First-principles data

Within r2SCAN with half a core hole, an O atom (neighbours In at 2.07 Å (which has 5 O), In at 2.13 Å (6 O), In at 2.15 Å (5 O)) in a-InGaZnO<sub>4</sub> (low density, 5.24 g/cc) (defect-free, quenched sample 6, 1 eV broadening, energy scale calibrated to ZnO's measured peak) (remark: not checked against measurements; a learned potential made the glass) is found to have a maximum cross-section σ<sub>max</sub> of the 1st of 4 O K-edge absorption peaks of 0.98 Mb, a X-ray absorption cross-section σ at the 2nd of 4 O K-edge peaks of 0.87 Mb, an O K-edge XAS peak height (absolute cross section, 3rd of 4 peaks) of 0.76 Mb and an absolute height of the 4th of 4 oxygen K-edge XAS peaks of 0.46 Mb.

Within r2SCAN with a full core hole, an O atom (neighbours Ga at 1.86 Å (which has 4 O), In at 2.04 Å (5 O), In at 2.31 Å (5 O); 1.98 Å from the defect) at an O vacancy (charge +2; the missing O was bonded to 1 In and 2 Ga; nearest metals Ga at 2.2 Å, In at 2.2 Å, Ga at 2.8 Å, Zn at 3.0 Å and In at 3.1 Å) in amorphous mixed oxide of indium, gallium and zinc in the atomic proportions 2:3:1 (1 eV broadening, energy scale calibrated to ZnO's measured peak) (remark: not checked against measurements; a learned potential made the glass) is found to have a maximum cross-section σ<sub>max</sub> of the 1st of 5 O K-edge absorption peaks of 1.26 Mb, a X-ray absorption cross-section σ at the 2nd of 5 O K-edge peaks of 0.58 Mb, an O K-edge XAS peak height (absolute cross section, 3rd of 5 peaks) of 0.63 Mb, an absolute height of the 4th of 5 oxygen K-edge XAS peaks of 0.62 Mb and an absolute height of the 5th of 5 oxygen K-edge XAS peaks of 0.45 Mb.

Within LAK with a full core hole on r2SCAN geometries, an O atom (neighbours Zn at 1.85 Å (which has 3 O), Ga at 1.87 Å (4 O), Ga at 1.91 Å (4 O); 1.99 Å from the defect) at an O vacancy (charge +2; the missing O was bonded to 1 Ga and 2 Zn; nearest metals Zn at 1.8 Å, Ga at 1.9 Å, Zn at 2.2 Å, Ga at 3.1 Å and Zn at 3.4 Å) in amorphous gallium-zinc oxide (1:2 Ga:Zn) (1 eV broadening, energy scale calibrated to ZnO's measured peak) (remark: not checked against measurements; a learned potential made the glass; includes a lasting rearrangement of the glass) is found to have a maximum cross-section σ<sub>max</sub> of the 1st of 2 O K-edge absorption peaks of 0.84 Mb and a X-ray absorption cross-section σ at the 2nd of 2 O K-edge peaks of 1.00 Mb.